Calculated properties

transition-state theory on optB88-vdW//r²SCAN+rVV10 run on a-SiO2 (4.1 OH/nm²), Si(NCO)4 adsorbed on a full inhibitor layer of (dimethylamino)trimethylsilane (bound by SiMe3(NMe2) + H* → SiC3H9* + C2H7N; 2.8 per nm²), less one molecule per cell,, A = 1.45 nm² per cell (remark: not checked against measurements; one patch of a glass that a learned potential made; the slab has a lower form; with estimated vibrations) finished: Ea(molecular desorption, 250 °C) in the Arrhenius rate law = 0.99 eV, log10 k_des (k_des in s⁻¹) for desorption of the intact molecule at 150 °C = 6.0, log10 k_des (k_des in s⁻¹) for desorption of the intact molecule at 250 °C = 8.3, log10 k_des (k_des in s⁻¹) for desorption of the intact molecule at 350 °C = 9.8
transition-state theory on rev-vdW-DF2//r²SCAN+rVV10 run on Ru (0001), bare, RuO4 adsorbed on a full inhibitor layer of butanoic acid (bound by nPrCOOH → C4H7O2* + ½ H2; 6.3 per nm²), A = 1.57 nm² per cell (remark: not checked against measurements; it binds more strongly between the inhibitors; the adsorbed precursor is ionized, so this holds only at about one per cell; with estimated vibrations) finished: Ea(molecular desorption, 250 °C) in the Arrhenius rate law = 0.60 eV, log10 k_des (k_des in s⁻¹) for desorption of the intact molecule at 150 °C = 8.2, log10 k_des (k_des in s⁻¹) for desorption of the intact molecule at 250 °C = 9.6, log10 k_des (k_des in s⁻¹) for desorption of the intact molecule at 350 °C = 10.5
transition-state theory on ωB97M-V//r²SCAN+rVV10 run on amorphous HfO2 with 6.7 OH per nm², HfCl4 adsorbed on a full inhibitor layer of 1-hexyne (bound by BuCCH + OH* → C6H9* + H2O; 5.0 per nm²), less one molecule per cell,, 1.19 nm² cell (remark: not checked against measurements; it binds more strongly between the inhibitors; one patch of a glass that a learned potential made; rates may be too high at low temperature; with estimated vibrations) finished: Ea(molecular desorption, 250 °C) in the Arrhenius rate law = 0.58 eV, log10 k_des (k_des in s⁻¹) for desorption of the intact molecule at 150 °C = 9.6, log10 k_des (k_des in s⁻¹) for desorption of the intact molecule at 250 °C = 10.9, log10 k_des (k_des in s⁻¹) for desorption of the intact molecule at 350 °C = 11.8
transition-state theory on rev-vdW-DF2//r²SCAN+rVV10 run on W (110), bare, tetrakis(dimethylamido)hafnium adsorbed on a full inhibitor layer of diethyl disulfide (bound by Et2S2 → 2 C2H5S*; 2.7 per nm²), less one molecule per cell,, A = 1.48 nm² per cell (remark: not checked against measurements; with estimated vibrations) finished: Ea(molecular desorption, 250 °C) in the Arrhenius rate law = 0.67 eV, log10 k_des (k_des in s⁻¹) for desorption of the intact molecule at 150 °C = 11.1, log10 k_des (k_des in s⁻¹) for desorption of the intact molecule at 250 °C = 12.6